Computed values

HSE06 hybrid DFT gives interstitial H (charge 0; as H on metal; nearest metals Zn at 1.7 Å, Zn at 1.8 Å, Zn at 2.9 Å, In at 3.1 Å and Zn at 3.2 Å) in amorphous oxide of In and Zn in the atomic ratio 1:2 (remark: not checked against measurements; a learned potential made the glass) an energy relative to the mean of the two neighbouring charge states (positive if this form is never stable, counting only the hydride at -1) of 2.22 eV.
HSE06 hybrid DFT predicts that an O vacancy holding one H (charge 0; as H on metal; the missing O was bonded to 2 In, 1 Ga and 1 Zn; nearest metals Zn at 2.1 Å, In at 2.2 Å, In at 2.2 Å, Ga at 2.2 Å and Zn at 3.4 Å) in amorphous In-Ga-Zn-O (In:Ga:Zn = 2:1:3) (remark: not checked against measurements; a learned potential made the glass) has an energy relative to the mean of the two neighbouring charge states (positive if this form is never stable) of 2.29 eV.